Ni substituting for Pd (Ni_Pd) (next to 4 Nb and 8 Pd) in ScNbPd6 intermetallic (#123) (1 in 24) was studied in MACE-MPA-0 (machine-learned potential), where its energy of substitution equals 0.43 eV.
Within DFT-LDA, a (0001) film of Pt3Au2 intermetallic (about 12 Å thick ({111} on the underlying cubic axes), with Ni for the outermost Pt) (remark: doubtful) is found to have a net spin moment of 0.25 μB per atom.
Within HSE06 hybrid DFT, Gd substituting for Ti (Gd_Ti) in anti-CdI2-type Ti2O (#164) (1 in 18) is found to have a net magnetic moment of the simulation cell (spin only) of 6.94 Bohr magnetons and a maximum local spin moment of 6.927 Bohr magnetons.
Within r2SCAN meta-GGA, Al substituting for Cd (Al_Cd) (site 1 of 2) in ordered Cd0.4Hg0.2Zn0.4Te (#8) (1 in 6) is found to have a lattice constant a of 7.882 Å, a length of lattice vector b of 4.543 Å, a lattice constant c of 18.41 Å, an average distance from the impurity site to the 4 nearest atoms of 2.662 Å and a relative change in volume per atom of 0.201 %.
the scandium telluride Sc5Te3 (#193) was studied in AM05 (remark: doubtful: it includes the strain energy of another functional's geometry), where its E_form equals -0.89 eV per atom.
A (11-20) slab of SrCa2Mg2Ga2 intermetallic (#166) (12.1 Å film) was studied in GGA-PBEsol, where its surface energy γ equals 0.80 J/m^2.
The (001) surface of Ba2Si3O8 (P21/c) (13.9 Å film) was studied in HSEsol, where its electron affinity equals 1.85 eV.
Within r2SCAN meta-GGA, MgCd3STe3 (R3m) is found to have an average volume per atom of 32.2 Å³ per atom.